According to DFT (r2SCAN), an Al4PtRu3(11-20) slab [R-3m, #166] (4.2 Å slab) has a density of states within about 0.2 eV of the Fermi energy of 1.108 states/eV per atom.
According to DFT (PBEsol), a Cu2AgNi(11-20) slab [R-3m, #166] (6.6 Å slab) has a density of states within about 0.2 eV of the Fermi energy of 0.698 states/eV per atom.
At the DFT (PBEsol) level, a (10-10) film of Sc3IrGa2Al3 (about 12 Å thick (on the ordered crystal's own axes), with Si for the outermost Ga) shows a density of states within about 0.2 eV of the Fermi energy of 0.509 states/eV per atom.
According to r2SCAN+rVV10, the (101) surface of Mn3Si4 [I4/mmm] (8.5 Å film) has a density of states within about 0.2 eV of the Fermi energy of 0.391 states/eV per atom, an electron spin polarization in an energy window around E_F of -35.10 % and a highest spin magnetic moment among all atomic sites of 3.688 Bohr magnetons.
At the hybrid DFT (HSE06) level, a RhSr3N3(0001) slab [P63/m, #176] (7.9 Å slab) shows a density of states within about 0.2 eV of the Fermi energy of 0.737 states/eV per atom.
At the AM05 level, a GaPtBa(001) slab [P213, #198] (10.2 Å slab) shows a density of states within about 0.2 eV of the Fermi energy of 0.496 states/eV per atom.
At the DFT (r2SCAN) level, a Cu5Au6Ni(001) slab [Immm, #71] (11.9 Å slab) shows a density of states within about 0.2 eV of the Fermi energy of 0.373 states/eV per atom.
According to vdW-DF3-opt1, the (110) surface of Sc3Zn2Ga [P4/mmm] (9.3 Å film) has a density of states within about 0.2 eV of the Fermi energy of 1.128 states/eV per atom.
According to DFT (PBEsol), the (001) surface of rock-salt YSe [Fm-3m] (14.2 Å film) has a density of states within about 0.2 eV of the Fermi energy of 0.445 states/eV per atom.
At the hybrid DFT (HSE06) level, the (110) surface of MgSc5Pt4 [P4/mmm] (9.4 Å film) (remark: doubtful) shows a density of states within about 0.2 eV of the Fermi energy of 0.474 states/eV per atom.
At the hybrid DFT (HSE06) level, a RuY2Ca(110) slab [P4/mmm, #123] (12.0 Å slab) (remark: doubtful) shows a density of states within about 0.2 eV of the Fermi energy of 0.769 states/eV per atom.
According to N12, a sheet of titanium(IV) selenide [R-3m, #166] (3-layer-thick film) has a density of states within about 0.2 eV of the Fermi energy of 0.307 states/eV per atom.
At the r2SCAN+SOC level, an Ir2Mg4GeSi(11-20) slab [P-6m2, #187] (8.4 Å slab) shows a density of states within about 0.2 eV of the Fermi energy of 0.355 states/eV per atom.
At the DFT (r2SCAN) level, a (001) film of PdLaGe2 (approx. thickness 9 Å, Lu instead of the outermost La) shows a density of states within about 0.2 eV of the Fermi energy of 0.462 states/eV per atom.
At the hybrid DFT (HSE06) level, the (001) surface of Ra2AuO3 [Immm] (20.1 Å film) shows a density of states within about 0.2 eV of the Fermi energy of 0.060 states/eV per atom.
According to DFT (LDA), a (001) film of Ni4Au2Si7 (about 8 Å thick) has a density of states within about 0.2 eV of the Fermi energy of 0.465 states/eV per atom.
At the hybrid DFT (HSE06) level, the (11-20) surface of CuO2Br [R-3m] (9.4 Å film) shows a density of states within about 0.2 eV of the Fermi energy of 0.264 states/eV per atom, an electron spin polarization in an energy window around E_F of 9.52 % and a highest spin magnetic moment among all atomic sites of 0.943 Bohr magnetons.
At the MS0 level, a SnPt4(100) slab [I4/m, #87] (9.4 Å slab) shows a density of states within about 0.2 eV of the Fermi energy of 0.800 states/eV per atom.
At the hybrid DFT (HSE06) level, AuIn [Cmcm] shows a density of states within about 0.2 eV of the Fermi energy of 0.270 states/eV per atom and an avg. Fermi velocity v_F of 12.87 10⁵ m/s.
According to SOGGA, the (11-20) surface of RhCu2Al3 [P-3m1] (6.3 Å film) has a density of states within about 0.2 eV of the Fermi energy of 0.392 states/eV per atom.
According to DFT (PBEsol), a NiIr2Fe(100) slab [I-4m2, #119] (7.3 Å slab) has a density of states within about 0.2 eV of the Fermi energy of 1.235 states/eV per atom, an electron spin polarization in an energy window around E_F of -12.74 % and a highest spin magnetic moment among all atomic sites of 2.950 Bohr magnetons.
At the hybrid DFT (HSE06) level, chromium diphosphide [C2/m, #12] shows a density of states within about 0.2 eV of the Fermi energy of 0.102 states/eV per atom.
At the DFT (PBEsol) level, a LaBa8(100) slab [I4/mmm, #139] (6.3 Å slab) shows a density of states within about 0.2 eV of the Fermi energy of 2.191 states/eV per atom.
At the r2SCAN+rVV10 level, the (010) surface of MnFeB2 [Amm2] (5.8 Å film) shows a density of states within about 0.2 eV of the Fermi energy of 0.387 states/eV per atom, an electron spin polarization in an energy window around E_F of -8.25 % and a highest spin magnetic moment among all atomic sites of 3.339 Bohr magnetons.